First-principles data

ScSi (space group No. 63), complex of one Si atom on an Sc site and one Sc vacancy; PBEsol (remark: not checked against measurements; its lowest form is 2 × Sc vacancy plus Si interstitial); binding energy Eb for 2 × Sc vacancy and Si interstitial (positive means attraction): 2.76 eV
coplanar S vacancy pair on neighbouring sites in free-standing 1T-HfS2 monolayer; HSE06 (remark: depends on the cell's size; not checked against measurements); binding energy Eb for neutral pair from neutral constituents (positive means attraction): -0.21 eV